Calculated properties

Crystal & Space group & Functional & V/N [A^3/atom] \\
\hline
Ti₂CuSn & I4/mmm & r²SCAN & 17 \\
NaTaWN₄ & C222₁ & r²SCAN & 18 \\
Ge₃MoO₆ & Pmn2₁ & r2SCAN+U & 11 \\
Zr₁₂Co₄C₁₁N & Pmmm & GGA-PBEsol & 13 \\